Calculated properties

Ag4USe5 in I4/m | r²SCAN | net magnetization: 0.0 μB per atom
Fe10AlB3 in Fm-3m | r²SCAN | net magnetization: 1.7 μB per atom
WCoNi2 in Cmcm | r²SCAN | net magnetization: 0.0 μB per atom
Rb2Cr2TiSe6 in C2/m | r2SCAN+rVV10 | net magnetization: 0.5 μB per atom
Tl3NiCl6 in P21/c | r2SCAN+U+rVV10 | net magnetization: 0.1 μB per atom
K2TlCu3F12 in C2/m | r²SCAN | net magnetization: 0.0 μB per atom
W2OF8 in P1 | r2SCAN+U+rVV10 | net magnetization: 0.0 μB per atom
KMoCl6 in C2/c | r2SCAN+U+rVV10 | net magnetization: 0.0 μB per atom
Ti6In2N in P4/mmm | r²SCAN | net magnetization: 0.5 μB per atom
MnNi12Sb3 in P4/mmm | r²SCAN | net magnetization: 0.4 μB per atom
FeIr8 in I4/mmm | r²SCAN | net magnetization: 0.2 μB per atom
Ni7Pd5 in C2/m | r²SCAN | net magnetization: 0.6 μB per atom